Calculated properties

According to evGW0@PBEsol, B4PBiSb2 (space group R3m) has a theoretical band gap of 0.70 eV.
According to hybrid DFT (HSE06), Ag2HgGeS4 (space group I-4) has a theoretical band gap of 1.57 eV.
According to DFT (r2SCAN), ordered Mg0.5Cd0.5Te (space group Pmc21) has a lattice constant a of 4.612 Å, a lattice constant b of 7.953 Å, a lattice constant c of 7.532 Å, a density of 4.711 g/cm³, a mean distance to the nearest neighbour of 2.808 Å and a mean distance from Mg to its 4 nearest neighbours of 2.798 Å.
According to DFT (PBEsol), Cd2YSi2 (space group I4/mmm) has a lowest optical phonon at the zone centre (negative if imaginary) of 75.31 cm⁻¹.
According to r2SCAN+D3(BJ), ordered Ga0.875Al0.125S (space group P3m1) (uniaxial [11-20] strain of +1%) has a volume of 21.7 Å³/atom.
According to DFT (PBEsol), MnHfBr6 (space group R-3) (remark: doubtful: two programs disagree under PBEsol) has a largest spin moment on one atom of 4.426 μB.
According to GAM, NiPtCu8 (space group P4/m) (remark: doubtful) has a density of states within about 0.2 eV of the Fermi level of 0.439 states/eV per atom.
At the HISS level, ordered Cd0.5Zn0.5S (space group R3m) shows a theoretical band gap of 2.92 eV.
According to SOGGA11-X, LiNbO3-type MgTiO3 has a theoretical band gap of 7.28 eV. In experiments on MgTiO3 (R-3), the band gap is 3.7 eV (298 K).
According to DFT (r2SCAN), KSe8 (space group I-4m2) (remark: doubtful: it relaxed to a cell whose proportions differ from the given one's by over 8%) has an energy of formation of -0.13 eV/atom.
According to evGW0@r2SCAN, Cu2InGaS4 (space group I-4) has a theoretical band gap of 2.59 eV.
At the HSEsol level, VSnS2Se2 (space group P-3m1) (biaxially strained by +1% in the (0001) plane) shows a net moment of 0.17 μB/atom.
At the r2SCAN+D3(BJ)-ATM level, MgGa4O7 (space group C2/c) (under an applied pressure of 1.5 GPa) shows a mean electronic relative permittivity of 3.213 and a long-wavelength refractive index (mean over directions) of 1.792.
At the DFT (PBEsol) level, GeSi4C4Sn (space group I-4) (remark: doubtful) shows a mean electronic relative permittivity of 10.45, a mean lattice thermal conductivity at 300 K of 74.81 W/(m K), a lattice thermal conductivity across the c axis at 300 K of 74.86 W/(m K), a lattice thermal conductivity along the c axis at 300 K of 74.73 W/(m K), a mean lattice thermal conductivity at 300 K with a single isotope of each element of 83.08 W/(m K) and a long-wavelength refractive index (mean over directions) of 3.233.
At the hybrid DFT (HSE06) level, TaMo5 (space group Cmmm) (+2% biaxial strain in the (001) plane, other dimensions held) shows a lowest optical phonon at the zone centre (negative if imaginary) of 151.3 cm⁻¹.
According to BLYP, GaBNP (space group P3m1) (biaxially strained by -3.6% in the (0001) plane) has a volume of 11.7 Å³/atom.
According to DFT (PBEsol), MgPbSn4Se6 (space group P2/m) (+3.6% shear strain between [001] and [010]) (remark: without LO-TO splitting) has a top optical phonon of 209 cm-1.
At the PET-OMat-S (machine-learned potential) level, RbNaMg2As2 (space group P4mm) shows a shear modulus (Hill average) of 12.23 GPa, a Young's modulus (Hill average) of 29.88 GPa, an elastic constant C11 of 61.44 GPa, an elastic constant C12 of 6.13 GPa, an elastic constant C13 of 11.81 GPa and an elastic constant C33 of 14.21 GPa.
At the DFT (r2SCAN) level, Co2HfSi2 (space group I4/mmm) (biaxially strained by +1.5% in the (100) plane) shows a volume of 13.3 Å³/atom.
At the DFT (PBEsol) level, Ti6Ga2N (space group P-3m1) shows a volume of 14.4 Å³/atom.
At the DFT-LDA level, ordered In0.5Ga0.5S (space group R3m) shows a mean electron mass of 0.14 m_e.
At the PET-OMAD-S (machine-learned potential) level, Ag3TiRh4 (space group P4/mmm) shows a shear modulus (Hill average) of 75.51 GPa, a Young's modulus (Hill average) of 199.7 GPa, an elastic constant C11 of 266.0 GPa, an elastic constant C12 of 153.1 GPa, an elastic constant C13 of 150.3 GPa and an elastic constant C33 of 244.9 GPa.
According to hybrid DFT (HSE06), ordered Zn0.25Hg0.75S (space group P-43m) has a theoretical band gap of 0.86 eV.
According to DFT (r2SCAN), ordered W0.5Mo0.5Pd2 (space group P4/mmm) has an energy of formation of -0.06 eV/atom.